First-principles data

When LiInTeSe (Cc) is calculated with r²SCAN+rVV10, the E above hull is 7 meV per atom, the energy of cohesion is 3.25 eV atom⁻¹, the density is 4.68 g/cc and the formation energy per atom including spin-orbit coupling is -0.877 eV atom⁻¹.
When AgSnTe$_{2}$ (R-3m) is calculated with r²SCAN+rVV10, the real dielectric function ε$_{1}$(633 nm) is 2.6 and the imaginary part of the relative permittivity at 633 nm is 13.
We ran r²SCAN+rVV10 shifted to the HSE06 gap on Cs$_{2}$ZrI$_{4}$Br$_{2}$ (C2/m) and found that its direct absorption onset at α = 1 μm⁻¹ is 2.96 eV, its calculated blueshift of the absorption onset from the bandgap is 0.09 eV, its direct absorption onset at α = 10 μm⁻¹ is 3.04 eV, its direct absorption coefficient at 589 nm is 0.00 per μm and its ideal solar cell efficiency for a 0.5 μm thick absorber with direct absorption only is 5.0 %.
We ran r2SCAN on BaAl$_{2}$Si$_{2}$ (P-3m1) and found that its magnitude of the Al quadrupole coupling constant is 0.260 MHz, its highest NQR transition frequency for Al is 0.078 MHz, its electric field gradient (EFG) V$_{zz}$ at silicon nuclei is -0.53 ×10²¹ V/m² and its asymmetry parameter of the electric field gradient at Si is 0.00.
When Sr$_{2}$NiIr$_{3}$Sn$_{4}$ (P-4m2) is calculated with r2SCAN, the mean Bader atomic volume of strontium is 18.6 Å³, the mean Bader atomic volume of nickel is 17.2 Å³, the mean Bader atomic volume of iridium is 27.4 Å³ and the mean Bader atomic volume of tin is 21.1 Å³.
We ran r²SCAN + SOC on Fe$_{5}$Al$_{3}$ (Im-3m) and found that its spin-only magnetisation is 1.41 T.
We ran r²SCAN+rVV10 on SrCaMgAsP (Cmc2$_{1}$) and found that its energy separation between the two highest valence bands is 0.18 eV.
When ordered Rb$_{0.5}$Na$_{0.5}$At (R-3m) is calculated with r²SCAN+rVV10, the calculated electronic band gap is 3.28 eV.
We ran r2SCAN on TaRu$_{3}$ (P6$_{3}$/mmc) and found that its ω$_{p}$ is 5.06 eV, its r.m.s. Fermi speed is 3.28 ×10⁵ m/s, its electrical resistivity times electron MFP is 7.40 ×10⁻¹⁶ Ω m², its minimum plasma frequency is 4.35 eV, its maximum plasma energy ħω_p is 6.24 eV and its resistivity–mean free path product along the best axis is 4.68 ×10⁻¹⁶ Ω m².
We ran r²SCAN+rVV10 on Rb$_{3}$NaPa$_{3}$Se$_{8}$ (R-3m) and found that its E above hull is 48 meV per atom, its energy of cohesion is 4.64 eV atom⁻¹, its density is 5.38 g/cc and its formation energy per atom including spin-orbit coupling is -1.584 eV atom⁻¹.
We ran r²SCAN shifted to the HSE06 gap on zirconium selenite (P2$_{1}$/c) and found that its static refractive index n(0) is 1.85, its electronic contribution to the dielectric constant is 3.43, its index of refraction at 589 nm is 1.89, its long-wavelength birefringence is 0.150, its birefringence at a wavelength of 589 nm is 0.162 and its V-number is 33.
We ran r2SCAN on YMgCu$_{10}$ (Pmmm) and found that its bulk resistivity times mean free path along the axis where the product is largest is 15.0 ×10⁻¹⁶ Ω m².
When RhPSe (P2$_{1}$3) is calculated with r2SCAN, the energy separation between the two highest valence bands is 0.06 eV.
When the 119Sn Mössbauer parameters of TlAcSn$_{2}$Cl$_{8}$ (P-1) is calculated with r²SCAN+rVV10, the δ$_{IS}$ (Sn, rel. to CaSnO$_{3}$ or SnO$_{2}$) is 3.65 mm/s, the Mössbauer quadrupole splitting of tin is 1.34 mm/s, the electric field gradient (EFG) V$_{zz}$ at tin nuclei is -16.1 ×10²¹ V/m² and the asymmetry parameter of the electric field gradient at Sn is 0.07.
When Cu$_{6}$TiNbS$_{8}$ (P-4m2) is calculated with r2SCAN, the shear modulus G is 24.5 GPa, the modulus of elasticity in tension is 61.3 GPa, the Poisson coefficient is 0.25, the density is 3.94 g/cc, the bulk modulus −V(∂P/∂V) is 41.2 GPa and the universal anisotropy is 0.71.
When RaFeN$_{3}$ (Cmcm) is calculated with r2SCAN, the electron mass parallel to the a-axis is 0.50 mₑ, the electron effective mass along c is 2.3 mₑ and the b-axis electron effective mass is 5.0 mₑ.